Simulation summary

Pca2₁ ZrO₂ with Ga on 12.5% and Ta on 12.5% of the cation sites, 0 GPa, Zr₂₄Ga₄Ta₄O₆₄ quasirandom supercell, single configuration
functional: r2SCAN+rVV10
O effective coordination number: 3.1
mean bond distance of O to its bonded neighbours: 2.096 Å

gas-phase dissociative electron attachment e⁻ + BMe → B⁻ + CH3
functional: B2GP-PLYP-D3(BJ)//ωB97X-D3(BJ)
remark: not checked against measurements
reaction threshold energy from thermochemistry at 0 K: 3.61 eV

the gas-phase dissociative electron attachment e⁻ + InCl2(OSiMe3) → InCl2 + OSiMe3⁻
functional: r2SCAN-D4//ωB97X-D3(BJ)
remark: not checked against measurements
reaction threshold energy from thermochemistry at 0 K: 0.69 eV

In-Ga-Zn oxide (amorphous, 5:1:3 metal atomic ratio), In atom (bonded to 6 O; 3.51 Å from the defect) at interstitial H (charge -1; as H on metal; nearest metals Zn at 1.7 Å, In at 1.7 Å, Zn at 2.5 Å, In at 3.1 Å and In at 3.3 Å)
functional: LAK on r2SCAN geometries
remark: such values missed their lab check, which had only other elements; a learned potential made the glass; usually not the lowest form at this charge
¹¹⁵In quadrupolar coupling constant C_Q: 185 MHz

heavily hafnium-doped ZnO (P63mc, 6.25% of the zinc replaced, 2.6×10²¹ dopant atoms/cm³), without spin-orbit coupling, periodic arrangement of neutral dopant atoms, undoped bulk r2SCAN cell dimensions
functional: LAK on r2SCAN geometries
remark: not checked against measurements
doped-to-undoped band velocity ratio at the Fermi surface, corrected for supercell band folding: 0.97
retained spectral weight (unfolded band, Fermi surface): 92 %
relative Hf weight in the band's Fermi-surface states: 3.7 %
projection of the pristine host band onto the atom the dopant replaces, at the Fermi surface: 2.6 %

Al adatom on Al-terminated L10 TiAl(111), most stable termination, unreconstructed
functional: RPBE
remark: not checked against measurements; uses lower magnetic states in which it wasn't relaxed; this ideal face wouldn't be stable in equilibrium
E_form^eff (T = 300 °C, vs. bulk crystal at exact stoichiometry): -0.22 eV

bare NiSi(010), in the setting Pnma, whose b is the shortest axis, C atom (in C2H5Ga; bonded to 3 H and C) of reacted GaEt3 (split into C2H5Ga (on Ni) and 2 × C2H5 (on Si)), coverage 0.89 per nm²
functional: r2SCAN ΔSCF on r2SCAN+rVV10 geometries
remark: its lab check passed, but had no case like this; the thin slab distorts; the surface is metastable, as it has a lower form; other products may be lower
carbon 1s electron binding energy below the Fermi level after calibration against a single experimental peak: 284.97 eV

amorphous SiO₂ surface with an OH density of 4.1 nm⁻², bis(acetylacetonato)dicarbonylruthenium adsorbed on a full inhibitor layer of acetic acid (bound by AcOH + OH* → C2H3O2* + H2O; 3.4 per nm²), 1.45 nm² supercell, gas pressure 10 Pa
functional: transition-state theory on rev-vdW-DF2//r2SCAN+rVV10
remark: not checked against measurements; crowded by its periodic images; one patch of a glass that a learned potential made; the slab has a lower form; with estimated vibrations
log10 of the fractional coverage of physisorbed or chemisorbed intact molecules in equilibrium with the gas at 250 °C, not counting reactions: -7.1

HZO (Pc, #7), Cr-for-Hf substitution, ordered alloy, lowest-energy configuration for each charge state
functional: r2SCAN meta-GGA
remark: the supercell may bias an open shell's anisotropy; not checked against measurements
lowest principal value of the elastic dipole tensor for q = -2, E_F = E_VBM (positive = expansive): -0.8 eV
P_2 (principal elastic dipole components ordered P_1 ≤ P_2 ≤ P_3, positive = expansive), q = -2, E_F = E_VBM: 3.0 eV
largest elastic dipole eigenvalue at charge -2, Fermi energy at the valence-band maximum (positive if the lattice expands): 9.2 eV

Al(CH3CH(CH2)CH3)2(CH3) adsorbed on Al-terminated Al3Ta(110)
functional: rev-vdW-DF2
remark: a bond is so stretched that an adsorbate may be little more than its pieces
change in zero-point energy upon adsorption: 0.01 eV
q_ads (Bader): -1.04 e
ΔΦ_ads at an area of 1.86 nm² per adsorbate: -0.24 eV
highest-frequency harmonic mode of the adsorbate: 3000 cm⁻¹

gaseous BMe3(OH2), name: aquatrimethylboron
functional: ωB97M-V//ωB97X-D3(BJ)
weight of C-centered 2p orbitals in the vertical-ionization hole orbital: 63 %
weight of B-centered 2p orbitals in the vertical-ionization hole orbital: 15 %
weight of H-centered 1s orbitals in the vertical-ionization hole orbital: 14 %
root-mean-square orbital radius r_rms of the electron removed by vertical ionization: 1.8 Å

gas-phase ligand exchange Pt(acac)2 + AlH(CH3)2 → PtH(acac) + Al(acac)(CH3)2, acac: acetylacetonate
functional: PBE0-D3(BJ)//ωB97X-D3(BJ)
remark: not checked against measurements
singlet TS enthalpy relative to isolated reactants (T = 298 K): -19.6 kJ/mol

rearranged NH₂- and NH-terminated amorphous Si₃N₄ surface at an adsorbed HF coverage of 5.2 nm⁻², removal of one surface atom as NH3(g), simulation cell with a 1.16 nm² cross-section parallel to the surface
functional: RPBE//r2SCAN+rVV10
remark: not checked against measurements; a rebuilt layer, which a real surface needn't reach; an upper bound; one patch of a glass that a learned potential made
removal energy of the most easily removed site found, with surface species providing any ligands: 0.11 eV

B1 titanium monocarbide, H interstitial defect, at the global minimum of its migration energy profile
functional: RPBE
remark: not checked against measurements
defect relaxation volume: 2.8 Å^3

BN (F-43m), interstitial P, charge +1, no free-carrier scattering
functional: r2SCAN + T-matrix and Boltzmann transport
remark: this method missed its lab check on dopants that give free carriers; the defect's scattering is probably a little low; rough, as it's largely extrapolated to long waves
phononic thermal conductivity at room temperature with 1 × 10²¹ defects per cubic centimetre: 72.2 W m-1 K-1

single Co adatom at a triangular-microfacet step edge (B step) on the (111) face of Pt
functional: DFT (PBEsol)
d(Pt)_min at the bottom of the step: 2.41 Å
Bader partial charge at the base of the step: 0.54 e
absolute Hirshfeld spin moment at the foot of the step: 2.18 Bohr magnetons

In-Ga-Zn oxide (amorphous, 1:3:2 metal atomic ratio), O atom (bonded to 1 In, 1 Ga and 1 Zn; 2.88 Å from the defect) at an O vacancy holding one H (charge -1; as H on metal; the missing O was bonded to 2 Ga and 1 Zn; nearest metals Zn at 1.9 Å, Ga at 2.0 Å, Ga at 2.7 Å, Ga at 3.2 Å and In at 3.4 Å)
functional: HSE06 on r2SCAN geometries
remark: such values missed their lab check; a learned potential made the glass; metals trap two of the electrons, and in HSE06 such forms are almost never as stable as charge +1
¹⁷O quadrupolar coupling constant C_Q: 3.79 MHz

an adatom of Bi on free-standing monolayer PdSe2 (pentagonal)
functional: HSE06 hybrid DFT
remark: such sites, shapes and spins missed their lab check
overall spin moment when the charge is +1: 0.0 Bohr magnetons
minimum Bi–Se distance for defect charge +1: 2.64 Å
z(Bi) − z(outer atomic plane), charge state q = +1: 0.79 Å
q_Bader(Bi), charge state +1: 1.04 e
overall spin moment when the charge is 0: 1 Bohr magnetons
minimum Bi–Se distance for defect charge 0: 2.64 Å

gaseous Ru(MeCp)⁻, triplet, anion of: (methylcyclopentadienyl)ruthenium
functional: ωB97M-V//ωB97X-D3(BJ)
remark: the singlet is spin-contaminated, so the true gap is probably about twice this; a ground state's spin is unsure
singlet energy relative to the triplet (without ZPE): 0.17 eV

interstitial O atom in a TiN(001)/amorphous SiO₂/TiN(001) structure with 1.7 O/nm² added, 2.0 angstrom from the electrode's outer atomic plane at interface no. 1, 8.6×10¹³ per square centimetre
functional: r2SCAN meta-GGA
remark: one site in one model
ΔN_Bader of the electrode due to the defect (positive for electrons gained): -1.11
shortest bond length of the O atom, to Si: 1.71 Å
Q_Bader(O): -1.28 e

wurtzite zinc(II) oxide (P6₃mc, #186), complex formed by a Zn monovacancy and a Sn-for-Zn substitution, charge 0, atom: O with 1 Sn at 1.93 Å and 2 Zn at 1.95 Å, 1.9 Å from the defect
functional: r2SCAN ΔSCF
remark: such values missed their lab check
O 1s core-level shift relative to the perfect crystal: 0.12 eV
initial-state term of ΔE_B(O 1s) (defective minus perfect crystal): 0.09 eV
final-state contribution to the O 1s core-level shift relative to the perfect crystal: 0.03 eV

gas-phase protolysis Al(CH3CH(CH3)O)(CH3)2 + HCOOH → Al(CH3CH(CH3)O)(HCOO)(CH3) + CH4
functional: ωB97X-D3(BJ)
entropy of reaction at 298 K and 1 bar: -55.5 J/(mol K)
ΣZPE(products) − ΣZPE(reactants): 1.4 kJ/mol

amorphous In-Ga oxide (In:Ga = 3:1), O atom (neighbours Ga at 1.83 Å (which has 4 O), In at 2.11 Å (5 O), In at 2.19 Å (6 O)), defect-free, quenched sample 1, 1 eV broadening, energy scale calibrated to ZnO's measured peak
functional: LAK with a full core hole on r2SCAN geometries
remark: not checked against measurements; a learned potential made the glass
σ_peak (O K-edge absorption, 1st of 2 peaks): 1.17 Mb
O K-edge XANES peak height (absolute cross section, 2nd of 2 peaks): 0.69 Mb

MeOH adsorbed on fluorinated monoclinic HfO2(-111), with 18.3 F per nm², non-dissociative adsorption, θ = 0.76 nm⁻²
functional: r2SCAN+rVV10
remark: the surface is metastable, as it has a lower form; a bond of the surface opens
shortest bond from adsorbate O to surface Hf: 2.24 Å
min. d(H···F), H-bond with the adsorbed molecule's O-H as the donor: 1.60 Å
largest C-O bond length change upon adsorption: 0.033 Å
largest O-H bond length change upon adsorption: 0.022 Å
largest C-H bond length change upon adsorption: -0.007 Å